Formula & Symmetry & Method & V/N [Å3/atom] \\
\hline
GaCu8Ca4GeAs6 & I-42m, tetragonal & r2SCAN meta-GGA & 17.4 \\